{"formula": "2H-molybdenum disulfide", "sg": "P6_3/mmc", "case": "Si-for-S substitution", "xc": "r²SCAN+rVV10 with HSE06 band edges", "remark": "such peaks were too low in GaN", "emission peak if radiative (hole capture at charge -2) [eV]": 1.00}
{"formula": "ordered Hf0.5Zr0.5O2", "sg": "P-1", "case": "Ge-for-Zr substitution, an ordered alloy", "xc": "r²SCAN with HSE06 band edges", "remark": "such peaks were too low in GaN", "emission peak if radiative (hole capture at charge -2) [eV]": 2.44}
{"formula": "beta-Si3N4", "sg": "P63/m", "case": "B on N's site, on the 2c site with 3 Si neighbours at a mean 1.73 Å", "xc": "r²SCAN with HSE06 band edges", "remark": "such peaks were too low in GaN", "emission peak if radiative (hole capture at charge -1) [eV]": 2.63}
{"formula": "m-zirconia", "case": "Ru interstitial", "xc": "r²SCAN with HSE06 band edges", "remark": "a lower state may be missing; such peaks were too low in GaN", "emission peak if radiative (hole capture at charge +1) [eV]": 1.34}